DFT results

non-crystalline InGaZnO4 formed by cooling at 270 kelvin per picosecond, Zn atom (bonded to 4 O; 3.54 Å from the defect) at interstitial H (charge -1; as H on metal; nearest metals Ga at 1.6 Å, Ga at 2.0 Å, In at 2.6 Å, Zn at 3.5 Å and Zn at 3.5 Å); LAK on r2SCAN geometries (remark: such values missed their lab check; a learned potential made the glass; usually not the lowest form at this charge); ⁶⁷Zn C_Q: 16.7 MHz
amorphous InGaZnO_x (In/Ga/Zn molar ratio 3/1/1), Zn atom (bonded to 4 O at 1.90 to 2.04 Å), defect-free, quenched sample 1; LAK on r2SCAN geometries (remark: such values missed their lab check; a learned potential made the glass); ⁶⁷Zn C_Q: 28.5 MHz
amorphous InGaZnO_x (In/Ga/Zn molar ratio 1/1/2), Zn atom (bonded to 4 O at 1.92 to 2.03 Å), defect-free, quenched sample 4; r2SCAN with semicore states (remark: such values missed their lab check; a learned potential made the glass); ⁶⁷Zn C_Q: 19.1 MHz
amorphous InGaZnO_x (In/Ga/Zn molar ratio 1/3/6), Zn atom (bonded to 3 O; to 4 O without the defect; 1.55 Å from the defect) at an O vacancy (charge 0; the missing O was bonded to 1 Ga and 3 Zn; nearest metals Zn at 1.5 Å, Zn at 1.6 Å, Zn at 1.9 Å, Ga at 2.6 Å and Zn at 3.1 Å); HSE06 on r2SCAN geometries (remark: such values missed their lab check; a learned potential made the glass; includes a lasting rearrangement of the glass); ⁶⁷Zn C_Q: -16.1 MHz
amorphous In-Zn oxide (In:Zn = 1:3), Zn atom (bonded to 4 O; 2.29 Å from the defect) at interstitial H (charge +1; as a hydroxyl; nearest metals Zn at 2.3 Å, Zn at 2.4 Å, Zn at 2.5 Å, Zn at 2.6 Å and Zn at 2.7 Å); r²SCAN (remark: such values missed their lab check; a learned potential made the glass); ⁶⁷Zn C_Q: -23.5 MHz; quadrupolar asymmetry parameter ηQ: 0.49
In-Zn-O in the amorphous phase (In:Zn at. ratio 1:5), Zn atom (neighbours O at 1.94, 1.95, 1.96 and 2.09 Å; nearest metal Zn at 2.91 Å; 2.46 Å from the defect) at interstitial H (charge +1; as a hydroxyl; nearest metals Zn at 2.4 Å, Zn at 2.5 Å, Zn at 2.5 Å, Zn at 2.6 Å and Zn at 2.7 Å); HSE06 on r2SCAN geometries (remark: such values missed their lab check; a learned potential made the glass; includes a lasting rearrangement of the glass); ⁶⁷Zn C_Q: 17.8 MHz; quadrupolar asymmetry parameter ηQ: 0.14
amorphous InGaZnO_x (In/Ga/Zn molar ratio 1/3/2), Zn atom (bonded to 4 O at 1.93 to 2.04 Å), defect-free, quenched sample 1; r²SCAN (remark: such values missed their lab check; a learned potential made the glass); ⁶⁷Zn C_Q: 31.8 MHz; quadrupolar asymmetry parameter ηQ: 0.51
amorphous InGaZnO_x (In/Ga/Zn molar ratio 2/2/1), Zn atom (bonded to 4 O at 1.95 to 2.04 Å), defect-free, quenched sample 4; LAK on r2SCAN geometries (remark: such values missed their lab check; a learned potential made the glass); ⁶⁷Zn C_Q: -4.4 MHz